DFT results

## Ta diffusion in bulk Cu
r2SCAN results
remark: this method missed its lab check
activation energy including any defect formation: 1.89 eV

## amorphous In-Ga oxide (In:Ga = 1:1), In atom (neighbours O at 2.09, 2.10, 2.13, 2.14, 2.26 and 2.28 Å; nearest metal Ga at 2.99 Å), defect-free, quenched sample 5
LAK ΔSCF on r2SCAN geometries results
remark: not checked against measurements; a learned potential made the glass
core-level In 3d binding-energy shift (relative to its element's mean in the defect-free film): -0.77 eV

## amorphous SiO2 slab bearing 4.1 OH per square nanometer of surface, band of the C-C stretch of CH3 bonded to C (mixed with the N-C stretch of CH2 bonded to C and N; the lower in wavenumber of 2 such; 2 modes per cell) at the reacting site after the step O-H* + O-Hf(NEtMe)3* → (O)2Hf(NEtMe)2* + HNEtMe (earlier: Hf(NEtMe)4 binds at O-H and loses NEtMe as HNEtMe), 1.5 nm² cell
PBEsol results
remark: such values missed their lab check in r2SCAN+rVV10; one small patch, and a learned potential made the glass; the product may have lower forms
harmonic wavenumber (intensity-weighted mean): 886 cm-1

## adsorbate-free Mo (110) facet, C atom (in C10H24N3W; bonded to N and 3 C; one of 2 alike) of reacted W(NtBu)2(NMe2)2 (split into C10H24N3W (on Mo) and C2H6N (on Mo)), coverage 0.65 per nm²
RPBE ΔSCF on r2SCAN+rVV10 geometries results
remark: its lab check passed, but had no case like this; other products may be lower
core-level C 1s binding energy (from the Fermi level, calibrated to one measured line): 286.11 eV

## β-Si3N4(0001) with 6.0 NH2 and 6.0 NH per nm², reaction N-SiH2(NEt2)* + NH2 → N-SiH2(NH2)* + NEt2 (ligand's substitution by a radical; following N-H* + SiH2(NEt2)2 → N-SiH2(NEt2)* + HNEt2; the grafted Si is bonded to one NH of the surface), 1.50 nm² cell
r2SCAN+rVV10 results
remark: the surface has already gained unpaired spins
zero-point correction to the adsorption energy before reaction: 0.14 eV

## BF3 adsorbed on bare hexagonal La2O3(0001), coverage 0.83 per nm², intact
r2SCAN+rVV10 results
shortest bond from adsorbate F to surface La: 2.66 Å
shortest bond from adsorbate B to surface O: 1.43 Å
largest change in B-F bond length on adsorption: 0.109 Å

## gas-phase ion-pair formation e⁻ + Si(OMe)3(dmae) → Si(OMe)3⁻ + dmae⁺ (rearranged) + e⁻, dmae: 2-dimethylaminoethoxo
r2SCAN-D4//ωB97X-D3(BJ) results
remark: not checked against measurements
thermochemical threshold energy at 0 K: 8.63 eV

## amorphous In-Ga-Zn oxide (In:Ga:Zn = 1:4:1), Ga atom (bonded to 4 O; 3.08 Å from the defect) at an O vacancy with one H 2.0 Å away (charge -1; as H on metal; the missing O was bonded to 1 In and 2 Ga; the metals nearest to the vacant site are Ga at 1.5 Å, In at 1.6 Å, Ga at 2.3 Å, Ga at 3.3 Å and Zn at 3.6 Å)
r2SCAN results
remark: such values missed their lab check; a learned potential made the glass; metals trap two of the electrons, and in HSE06 such forms are almost never as stable as charge +1
quadrupole coupling C_Q of ⁷¹Ga: 19.9 MHz
field-gradient asymmetry η: 0.39

## AlN (aluminum nitride), Zn incorporated on the Al sublattice adjacent to Zn incorporated on the Al sublattice, in its lowest form at each charge
DD-r2SCAN results
remark: the spin is unsure; not checked against measurements
relaxation volume (charge +1, Fermi level at the valence band top): 8.3 Å³
relaxation volume (charge +1, Fermi level at the conduction band bottom): 15.3 Å³
slope of the formation energy with tensile biaxial strain in the (001) plane (charge +1, Fermi level at the valence band top): -134 meV/%
slope of the formation energy with tensile strain under uniaxial stress along [100] (charge +1, Fermi level at the valence band top, minimum over orientations): -76 meV/%
slope of the formation energy with tensile strain under uniaxial stress along [100] (charge +1, Fermi level at the valence band top, maximum over orientations): 8 meV/%

## aqueous-phase water attack that cleaves the Si-C bond of a low-k carbon-doped oxide model (the Si(CH3)(OH)2-CH3 cluster), 3 further explicit waters, in pure water, dissociative path
PBE0-D3(BJ)/SMD//B3LYP-D4 results
remark: this method missed its lab check; the change with temperature is unreliable
log10 of the Eyring rate per bond in s⁻¹ (80 °C, in pure water): -16.6
log10 of the Eyring rate per bond in s⁻¹ (160 °C, in pure water): -12.8

## CHCHCCHCH(ads) → CHCHCCHC(ads) + H(ads) on Al-terminated NiAl(100)
rev-vdW-DF2 results
remark: not checked against measurements
reaction energy (each species adsorbed separately): 0.93 eV

## beta-silicon carbide, P incorporated on the Si sublattice adjacent to B incorporated on the C sublattice, 3C polytype, charge +1, spin 1/2, about Cs symmetry, nucleus: C with 4 Si at 1.87 to 1.89 Å, 3.15 Å from the atom with the most spin, mean of 2 alike
HSE06 results
remark: probably depends on the cell's size
isotropic ¹³C hyperfine coupling a: 1.97 MHz
axial ¹³C hyperfine coupling b (A∥ = a + 2b): 2.65 MHz
net spin on the atom (in its Voronoi cell): 0.021 electrons
net s spin on the atom (in its PAW sphere): 0.001 electrons
net p spin on the atom (in its PAW sphere): 0.013 electrons